First-principles data

Task: estimate the PBEsol ΔSCF on HSE06 geometries result for a Si atom (bonded to 3 Si at 2.37 to 2.41 Å; 0.0 Å from the defect's centre; 1.0 Å into the Si from the interface) at a Si dangling bond (backed by three Si) (charge -1; 1.0 Å into the Si from the interface) in a stack of crystalline Si(001) with a nitrided SiO₂ overlayer (remark: atoms' shifts narrowly missed their lab check; one small model of the interface; the frozen core made Si's shifts 12% too large in test molecules).
Answer: XPS binding-energy shift of Si 2p from the same atom's defect-free value -1.29 eV, ΔEB^initial(Si 2p) vs. the same atom without the defect -1.04 eV and final-state component of the Si 2p CLS vs. the same atom in the defect-free cell -0.25 eV